Computed values

Q: What does DFT-HSE06 give for ZnSb<sub>4</sub>Te<sub>7</sub> (space group #164) (remark: doubtful: it includes the strain energy of another functional's geometry)?
A: The E<sub>form</sub> is -0.15 eV per atom.

Task: estimate the WC result for Zr<sub>2</sub>Ru<sub>3</sub>PdSi<sub>2</sub>Ge (space group #38) (remark: doubtful: it includes the strain energy of another functional's geometry).
Answer: E<sub>form</sub> -0.71 eV per atom

Q: What does PET-MAD-S 1.6 (machine-learned potential) give for Cs<sub>2</sub>BaCd<sub>2</sub>S<sub>4</sub> (space group #12)?
A: The E<sub>form</sub> is -1.43 eV per atom.

Task: estimate the DFT (LDA) result for Na<sub>2</sub>HgBr<sub>4</sub> (space group #65) (remark: doubtful: it includes the strain energy of another functional's geometry).
Answer: E<sub>form</sub> -1.34 eV per atom

Task: estimate the DFT-PBEsol result for Zr<sub>8</sub>In<sub>4</sub>Al<sub>3</sub>Ga (space group #139).
Answer: E<sub>form</sub> -0.45 eV per atom

Q: What does DFT-r2SCAN give for BaCo4InO7 (space group F-43m)?
A: The E<sub>form</sub> is -1.63 eV per atom.

Q: What does DFT-HSE06 give for Nb<sub>3</sub>VRh<sub>4</sub> (space group #139) (remark: doubtful: it includes the strain energy of another functional's geometry)?
A: The E<sub>form</sub> is -0.52 eV per atom.

Task: estimate the PET-MAD-S 1.6+D3(BJ) (machine-learned potential) result for Ag<sub>5</sub>FBr<sub>4</sub> (space group #139).
Answer: E<sub>form</sub> -0.62 eV per atom